Computed values

* ScTi4S8 in R-3m: r2SCAN plasma energy ħω_p 3.11 eV, vF,rms 3.94 ×10⁵ m/s, resistivity–mean free path product (ρλ) 21.2 ×10⁻¹⁶ Ω m², lowest plasma frequency ωp 1.81 eV, maximum plasma frequency 3.59 eV, product of resistivity and electron mean free path along the most favourable axis 15.9 ×10⁻¹⁶ Ω m²
* Sr2Pt2In in C2/c: r2SCAN plasma energy ħω_p 2.35 eV, vF,rms 3.77 ×10⁵ m/s, resistivity–mean free path product (ρλ) 39.0 ×10⁻¹⁶ Ω m², lowest plasma frequency ωp 1.97 eV, maximum plasma frequency 2.84 eV, product of resistivity and electron mean free path along the most favourable axis 30.8 ×10⁻¹⁶ Ω m²
* Cu5Sn in Cmmm: r2SCAN plasma energy ħω_p 7.86 eV, vF,rms 10.6 ×10⁵ m/s, resistivity–mean free path product (ρλ) 8.70 ×10⁻¹⁶ Ω m², lowest plasma frequency ωp 7.65 eV, maximum plasma frequency 8.18 eV, product of resistivity and electron mean free path along the most favourable axis 8.08 ×10⁻¹⁶ Ω m²
* MgZrZnAl in Pmmm: r2SCAN plasma energy ħω_p 4.53 eV, vF,rms 6.37 ×10⁵ m/s, resistivity–mean free path product (ρλ) 16.5 ×10⁻¹⁶ Ω m², lowest plasma frequency ωp 3.90 eV, maximum plasma frequency 4.89 eV, product of resistivity and electron mean free path along the most favourable axis 14.7 ×10⁻¹⁶ Ω m²
* Ti5TaRh4 in P4/mmm: r2SCAN plasma energy ħω_p 4.46 eV, vF,rms 3.56 ×10⁵ m/s, resistivity–mean free path product (ρλ) 9.22 ×10⁻¹⁶ Ω m², lowest plasma frequency ωp 1.95 eV, maximum plasma frequency 5.28 eV, product of resistivity and electron mean free path along the most favourable axis 6.63 ×10⁻¹⁶ Ω m²
* Y5Ru4Pt in P4/mmm: r2SCAN plasma energy ħω_p 5.25 eV, vF,rms 6.56 ×10⁵ m/s, resistivity–mean free path product (ρλ) 12.4 ×10⁻¹⁶ Ω m², lowest plasma frequency ωp 5.09 eV, maximum plasma frequency 5.34 eV, product of resistivity and electron mean free path along the most favourable axis 11.8 ×10⁻¹⁶ Ω m²
* YAu2Ga2 in I4/mmm: r2SCAN plasma energy ħω_p 6.07 eV, vF,rms 8.27 ×10⁵ m/s, resistivity–mean free path product (ρλ) 12.0 ×10⁻¹⁶ Ω m², lowest plasma frequency ωp 5.78 eV, maximum plasma frequency 6.61 eV, product of resistivity and electron mean free path along the most favourable axis 10.3 ×10⁻¹⁶ Ω m²
* Sc2Ni15Cu2 in R-3m: r2SCAN plasma energy ħω_p 3.38 eV, vF,rms 2.24 ×10⁵ m/s, resistivity–mean free path product (ρλ) 12.6 ×10⁻¹⁶ Ω m², lowest plasma frequency ωp 3.34 eV, maximum plasma frequency 3.48 eV, product of resistivity and electron mean free path along the most favourable axis 11.2 ×10⁻¹⁶ Ω m²